Simulation summary

Formula; Symmetry; System; Functional; Remark; Result
wurtzite ZnO, 180° domain wall, (31-40) wall plane; -; IDB*, kink density 1 per 3.5 cells, wall displacement via kink migration, ε_xx = ε_yy = +3% with z along the polar axis; r2SCAN+rVV10; not checked against measurements; "γ_DW 159.2 mJ/m²; Peierls barrier of the domain wall per unit area 38.9 mJ/m²; activationless field for motion of the whole domain wall at 0 K 11 MV/cm; polarization difference across the domain wall 143.5 μC/cm²"
the gas-phase dissociative electron attachment e⁻ + PbO → Pb⁻ + O; -; -; B2GP-PLYP-D3(BJ)//ωB97X-D3(BJ); not checked against measurements; thermodynamic threshold energy at 0 K 3.81 eV
InGaZnO4 (amorphous, quench rate = 3 K/ps); -; "Zn atom (neighbours O at 1.90, 1.93 and 2.04 Å; H at 1.71 Å; nearest metal Zn at 2.79 Å; 1.71 Å from the defect) at interstitial H (charge 0; as H on metal; nearest metals Zn at 1.7 Å, Zn at 1.7 Å, Ga at 2.8 Å, In at 3.1 Å and In at 3.2 Å)"; LAK on r2SCAN geometries; "a learned potential made the glass; the structure isn't a minimum in HSE06; this form is never the stable one in HSE06"; "atomic s spin population ρ_s in the PAW sphere 0.001 electrons; spin-up minus spin-down p occupancy of the atom's PAW sphere 0.020 electrons; net spin of d character in the atom's projector augmented-wave sphere 0.040 electrons"
body-centered cubic W; -; Cu_W center; PBEsol; this method missed its lab check; "hydrostatic strain-induced shift in formation energy at ΔV/V = -1.5% -96 meV; hydrostatic strain-induced shift in formation energy at ΔV/V = +1.5% 86 meV; change in defect formation energy at -2% biaxial strain in the (110) plane -182 meV; change in defect formation energy at +2% biaxial strain in the (110) plane 100 meV; ΔE^f (σ ∥ [100], ε = -1%) -37 meV; ΔE^f (σ ∥ [100], ε = +1%) 18 meV"
elementary step cyclo[C(CH2CH3)(SiI2)CHCHCHCH]* ⟶ cyclo[C(CH2CH3)(SiI)CHCHCHCH]* + I* on the Ru/Si-terminated (110) facet of RuSi in the CsCl structure; -; -; rev-vdW-DF2; not checked against measurements; reaction energy relative to isolated adsorbed species, without coadsorbate interactions -0.33 eV
the gas-phase dissociative ionization e⁻ + MoO(NMe2) → Mo(NMe2) + O⁺ + 2 e⁻; -; -; ωB97M-V//ωB97X-D3(BJ); not checked against measurements; thermodynamic threshold energy at 0 K 20.34 eV
intrinsic-type stacking fault lying on (111) in substitutionally disordered ZB-Ga0.833In0.167As; -; in the absence of segregation; r2SCAN; -; expansion normal to the fault plane 0.031 Å
initially bare RuAl(110), after adsorbing 1.0 S per nm²; -; removal of one surface atom as Ru(g), 1.00 nm² cell; rev-vdW-DF2//r2SCAN+rVV10; "not checked against measurements; an upper bound; r2SCAN+rVV10's magnetism here may be an artefact"; removal energy at the easiest site found, with any ligands taken from the surface 8.06 eV
clean tungsten (110) versus OH-terminated amorphous SiO2 (4.1 OH/nm²); -; initial uptake of (1-ethyl-1,4-cyclohexadiene)(ethylbenzene)ruthenium with no inhibitor, at 10 Pa precursor; transition-state theory on rev-vdW-DF2//r2SCAN+rVV10 (no better than guessing on published processes); "this method missed its lab check on sticking probabilities; first steps on ideal surfaces, not a film's selectivity; one patch of a glass that a learned potential made; the limits are for a further step that takes 1 s or no time; the reference surface relaxed to a lower form; the slab has a lower form; this approach missed its lab check on selectivity; uptake on SiO2 is rough; uptake on W(110) may be too high"; "log10 uptake-rate ratio, W(110) over SiO2, at 150 °C (lower bound) 0.5; log10 uptake-rate ratio, W(110) over SiO2, at 250 °C (lower bound) 1.4; log10 uptake-rate ratio, W(110) over SiO2, at 350 °C (lower bound) 2.1; upper limit of the log10 uptake-rate ratio W(110)/SiO2 at 150 °C 6.6; upper limit of the log10 uptake-rate ratio W(110)/SiO2 at 250 °C 9.2; upper limit of the log10 uptake-rate ratio W(110)/SiO2 at 350 °C 9.3"
reaction [CH3][N]1[SiH]2[N]([CH3])[C]12[CH3]* → cyclo[C(CH3)N(CH3)SiHN(CH3)]* on Ir(111); -; -; rev-vdW-DF2; "this method missed its lab check; a pose with a barely broken bond is lower; it probably has a faster way to split; further bonds break past the saddle"; E_a from the adsorbed reactant 0.34 eV
zinc-blende InAs; -; Ba_In center; HSE06; this method missed its lab check; "highest stable defect charge state 1 e; lower end of the stable charge-state range 0.00 e"
amorphous oxide with a metal composition of In:Ga:Zn = 2:1:1; -; "O atom (bonded to 2 In and 1 Ga; 3.55 Å from the defect) at an O vacancy holding one H (charge +1; as H on metal; the missing O was bonded to 4 In; nearest metals In at 2.0 Å, In at 2.3 Å, In at 2.5 Å, In at 2.7 Å and In at 3.6 Å)"; r2SCAN; "not checked against measurements; a learned potential made the glass; without the cell's charged background, about 0.2 eV higher per unit of positive charge; with the core hole its sign may differ"; "O 1s binding energy shift without final-state effects, relative to the O average in the defect-free film -0.15 eV; initial-state O 1s core-level binding energy shift relative to the same atom in the defect-free structure 0.05 eV"
C15 Ir2Y; -; after r2SCAN structural relaxation; r2SCAN with spin–orbit coupling; -; "G/A (ballistic) across (001) 0.258 ×10¹⁵ S/m²; G/A (ballistic) across (110) 0.253 ×10¹⁵ S/m²; G/A (ballistic) across (111) 0.253 ×10¹⁵ S/m²"
isolated slab with 5 metal-atom layers built from bulk P21/c Hf0.5Zr0.5O2 in the (-111) orientation; -; alternating Hf and Zr planes, 4 O replaced by NH per 44 Å² cell on each surface; r2SCAN+rVV10; "not checked against measurements; sensitive to the arrangement of H"; "effective coordination number (ECN) in cation layer 1, counting from the face with higher E_vac 6.0; effective coordination number (ECN) in cation layer 2, counting from the face with higher E_vac 6.8; effective coordination number (ECN) in cation layer 3, counting from the face with higher E_vac 6.7; effective coordination number (ECN) in cation layer 4, counting from the face with higher E_vac 6.8; effective coordination number (ECN) in cation layer 5, counting from the face with higher E_vac 5.9"
reaction RuCl2Br⁺(g) → RuCl2⁺(g) + Br(g); -; -; ωB97M-V//ωB97X-D3(BJ); "not checked against measurements; a ground state's spin is unsure"; energy change on dissociation at 0 K 1.93 eV
boron-doped zinc blende AlN, 8.33 at.% on the cation sublattice; -; unstressed, disorder represented by a single Al44B4N48 quasirandom cell; LDA; not checked against measurements; energy referenced to the wurtzite polymorph 42.7 meV per formula unit
GaAs; F-43m; interstitial H at the Ga core of the 30° Shockley partial, Burgers vector 1/6⟨112⟩, line along ⟨110⟩, glide plane (111), core structure: glide set, with its core atoms paired along the line, one defect per 16.0 Å of line; HSE06 on r2SCAN geometries; not checked against measurements; "lowest-formation-energy charge state in the dislocation core, E_F at midgap 1 e; thermodynamically stable defect charge state in bulk, midgap Fermi level 1 e; charge transition level ε(+1/-1) in the bulk, relative to the VBM 0.91 eV"
gas-phase dissociative electron attachment e⁻ + Ni(CO)(CNMe) → Ni(CO)⁻ + CNMe; -; CNMe: methyl isocyanide; B2GP-PLYP-D3(BJ)//ωB97X-D3(BJ); not checked against measurements; thermodynamic threshold energy at 0 K 1.58 eV
Nb2O5 (amorphous); -; one He atom, in the ring of 6 Nb and 6 O forming one cell's limiting constriction, whose centre lies 2.08 Å from the nearest atom of the undistorted network, shortest contact 2.35 Å for He···O; r2SCAN on r2SCAN+rVV10 geometries; "not checked against measurements; a learned potential made the glass"; "permeation energy barrier ΔE_perm (top of the easiest pathway through the glass, with the free gas as zero) 0.21 eV; energy barrier for diffusion along the easiest path through the glass (highest point minus lowest-energy site) 0.22 eV"
reaction In(CF3)(g) + e⁻ → In⁺(g) + CF3⁻(g) + e⁻; -; -; B2GP-PLYP-D3(BJ)//ωB97X-D3(BJ); not checked against measurements; thermodynamic threshold energy at 0 K 6.50 eV
gas-phase dissociative electron attachment e⁻ + AlH(SiMe3) → Al(SiMe3) + H⁻; -; -; CCSD(T)//ωB97X-D3(BJ); not checked against measurements; thermodynamic threshold energy at 0 K 1.56 eV
(0001) surface of fluorinated α-Al2O3, 15.3 F atoms/nm²; -; reaction Al(acac)2* + F* + Sn(acac)2(g) → Al(acac)3* + SnF(acac)(g) at a top Al atom (originally bonded to 3 O and 3 F), cell area 1.37 nm²; r2SCAN+rVV10; "not checked against measurements; a state may be metastable"; reaction energy of the ligand's uptake 0.50 eV
Rh_6 supported on single-layer h-BN; -; before reaction with the surface; rev-vdW-DF2; the same calculation in r2SCAN+rVV10 missed its lab check; energy of the heaped or upright form less the flat-lying form -2.37 eV
gaseous Mo2Cl10 in the saturated vapor over solid Mo2Cl10; -; crystal of discrete molecules packed in Pnma, primitive cell of 4 f.u.; PBE0-D4//rev-vdW-DF2; "the same calculation in rev-vdW-DF2 missed its lab check on differences between like compounds; melting and decomposition are ignored; the crystal's vibrations may need more k-points; the crystal's electronic state is unsure"; gas-phase mole fraction at the 1 Torr saturation temperature 2.3e-05